First-principles data

Compound, Symmetry, Case, Method, Result
Li2TaO2, P-3m1, +3% shear strain between [010] and [100], PBEsol, mean nearest-neighbor separation 1.898 angstrom; minimum distance from Ta to its nearest neighbors 2.289 angstrom; maximum first-shell Ta–neighbour separation r_max 2.318 angstrom
TiBr3, -, "2D sheet, -0.75% biaxial strain in its plane", PBEsol, mean nearest-neighbor separation 2.550 angstrom; vertical distance between the top and bottom atoms 3.011 angstrom; minimum distance from Br to its nearest neighbors 2.550 angstrom; maximum first-shell Br–neighbour separation r_max 2.550 angstrom
SbBr4, No. 74, on the lattice of SbI4, PBE+D3(BJ), mean nearest-neighbor separation 2.701 angstrom; mean bond length between the Br site and its 2 nearest neighbours 3.036 angstrom
NiSi, P213, on the lattice of RuSi, PBEsol, mean nearest-neighbor separation 2.397 angstrom; mean bond length between the Ni site and its 13 nearest neighbours 2.683 angstrom
InSc2N3, P-3m1, "+1.6% biaxial strain in the (0001) plane, other dimensions held", PBE, mean nearest-neighbor separation 2.291 angstrom; minimum distance from Sc to its nearest neighbors 2.272 angstrom; maximum first-shell Sc–neighbour separation r_max 2.305 angstrom
Ta2O5, No. 65, "-2.4% uniaxial strain along [001], other dimensions held", PBE, mean nearest-neighbor separation 1.931 angstrom; minimum distance from O to its nearest neighbors 1.901 angstrom; maximum first-shell O–neighbour separation r_max 2.240 angstrom
Mo3WS4Se4, No. 156, +3.6% shear strain between [11-20] and [1-100], PBE+D3(BJ), mean nearest-neighbor separation 2.443 angstrom; minimum distance from S to its nearest neighbors 2.391 angstrom; maximum first-shell S–neighbour separation r_max 2.430 angstrom
TaPtSe4, P2/m, on the lattice of TaPtS4, r²SCAN+D3(BJ), mean nearest-neighbor separation 2.521 angstrom; mean bond length between the Se site and its 3 nearest neighbours 2.535 angstrom
PbCrO4, No. 65, on the lattice of CrSnO4, PBEsol, mean nearest-neighbor separation 1.899 angstrom; mean bond length between the Pb site and its 6 nearest neighbours 2.099 angstrom
IrNi7Ge2Si6, Pm, "+3% biaxial strain in the (001) plane, other dimensions held", PBE, mean nearest-neighbor separation 2.352 angstrom; minimum distance from Ni to its nearest neighbors 2.307 angstrom; maximum first-shell Ni–neighbour separation r_max 2.927 angstrom
TiSe2, -, 2D sheet, PBE, mean nearest-neighbor separation 2.565 angstrom; vertical distance between the top and bottom atoms 3.107 angstrom; unit-cell edge length a 3.535 angstrom; mean bond length between the Se site and its 3 nearest neighbours 2.565 angstrom
orthorhombic CaCl2, No. 58, "+2.4% biaxial strain in the (010) plane, other dimensions held", PBE, mean nearest-neighbor separation 2.801 angstrom; minimum distance from Cl to its nearest neighbors 2.801 angstrom; maximum first-shell Cl–neighbour separation r_max 2.820 angstrom